Within EAM (force field), Fe5PtPdNi (Amm2) is found to have an average volume per atom of 12.2 Å³ per atom. Within PBEsol, Mn₂Co₃In (P-3m1) is found to have a net spin moment of 1.35 μB per atom. Within HSE06@PBE, K₃SF (Pm-3m) is found to have a calculated minimum direct band gap of 3.491 eV. MnFe₂Ga (P4/mmm) was studied in PBEsol+DMFT, where its max. long-lived d moment (PM state) equals 2.366 μ_B and its max. d-shell μ_inst equals 2.882 μ_B. Within HSE06, CdI2-type HfS₂ is found to have a calculated E_gap of 1.84 eV. Measurements on it find a band gap of 1.96 eV (indirect). Fe (Fm-3m) (+0.5% uniaxial strain along [111]) was studied in WC (remark: doubtful: differences from other cells or methods may come from unequal k-meshes, smearings or other settings), where its net spin moment equals 0.38 μB per atom. Experiment gives unstrained Fe (cubic) a saturation moment per atom of 2.22 μB (low temperature). Sr₄Ag₆AlGa (Fmm2) was studied in HSE06, where its calculated E_gap equals 0.00 eV. Within OFR2, W3GaC2 (P63/mmc) (remark: doubtful: it includes the strain energy of another functional's geometry) is found to have a formation enthalpy of 0.14 eV/atom. Within mTASK, MnSe (P-3m1) is found to have a calculated E_gap of 3.02 eV. As measured, MnSe (NaCl type, Fm-3m) has a band gap of 2.5 eV. Cs₃Ag₂Cl₃IBr (I-4m2) was studied in PBEsol, where its formation enthalpy equals -1.33 eV/atom. Within PBEsol, TaCu₅ (P-62m) is found to have an average volume per atom of 12.5 Å³ per atom. Within HSE06, Li₃ClI₂ (Imm2) is found to have a cell parameter a of 4.325 Å, a b-axis lattice constant of 13.04 Å, a c of 6.024 Å, a mass density of 3.031 g cm⁻³ and an avg. NN distance rNN of 2.515 Å.